Compound & System & Functional & Remark & Initial-state ΔBE(In 1s) vs. the In mean in the defect-free film [eV] & Initial-state In 1s core-level binding energy shift relative to the same atom in the defect-free structure [eV] \\
\hline
a-InGaZnO (In:Ga:Zn = 1:3:6) & In atom (bonded to 5 O; 2.72 Å from the defect) at interstitial H (charge -1; as a hydroxyl; nearest metals Ga at 2.4 Å, Zn at 2.6 Å, In at 2.7 Å, In at 2.7 Å and Zn at 3.0 Å) & r2SCAN & not checked against measurements; a learned potential made the glass; metals trap two of the electrons, and in HSE06 such forms are almost never as stable as charge +1; without the cell's charged background, about 0.2 eV higher per unit of positive charge; with the core hole its sign may differ & 0.02 & 0.10 \\